Simulation summary

We ran MACE-MPA-0+D3(BJ) (machine-learned potential) on PZT 50/50 in R3m, #160 (+1% (0001) biaxial strain, out-of-plane dimension fixed) and found that its energy relative to the unstrained cell is 2.735 meV/atom and its mean in-plane stress, positive in tension is 3.125 GPa.

We ran PET-OMAD-S (machine-learned potential) on LaYO3 in P-3m1 (-1.6% biaxial strain in the (0001) plane) (remark: doubtful: it relaxed to a cell whose proportions differ from the given one's by over 8%) and found that its energy relative to the unstrained cell is 2.586 meV/atom and its mean in-plane stress, positive in tension is 2.984 GPa.

We ran PBEsol on Cd4SeTe3 in R-3m, #166 and found that its formation energy is -0.3 eV per atom.

When Hf3N4 in I-43d is calculated with PBEsol, the volume is 15 Å³ per atom.